First-principles data

Within PBE+D3(BJ), Mg4Cd2SSe2Te3 (Cm) is found to have an energy of mixing from Cd6SSe2Te3 and Mg6SSe2Te3 in the Cm structure of 10.58 meV/atom.